Simulation summary

At the PBEsol level, the scandium indium yttrium nitride Sc₄In₃YN₈ (Pm, No. 6) (-0.8% (001) biaxial strain) (remark: doubtful) shows a mean electron effective mass of 0.41 m_e.
According to LAK, the zirconium tin selenide ZrSn₂Se₆ (C2/m, No. 12) has a mean electron effective mass of 1.26 m_e.
According to PBEsol, the cesium lutetium fluoride CsLuF₄ (R-3m, No. 166) has a mean electron effective mass of 0.45 m_e.
At the PBEsol level, ordered Cd₀.₂Hg₀.₂Zn₀.₆S (R3m, No. 160) (-1.6% (0001) biaxial strain) shows a mean electron effective mass of 0.12 m_e.
According to LAK, ordered Hf₀.₂₅Zr₀.₇₅Se₂ (Amm2, No. 38) has a mean electron effective mass of 0.65 m_e.
According to LDA, the scandium indium gallium oxide ScIn₂GaO₆ (R3, No. 146) has a mean electron effective mass of 0.29 m_e.
At the LDA level, Ba2PbSn3O9 (P4/mmm) shows a mean electron effective mass of 0.18 m_e.
At the PBEsol level, ordered Ga₀.₂₅Al₀.₇₅N (Cm, No. 8) (+0.5% (001) biaxial strain) shows a mean electron effective mass of 0.27 m_e.